near-interface Ge dangling bond backed by three Ge, GeO2 on Ge(110), depth in Ge = 0.9 Å, relative to interface 1; HSE06 (remark: one site in one model; one charge is only metastable; this method failed its lab check on Si and SiC); ε(+1/0) − E_VBM, Ge: -0.23 eV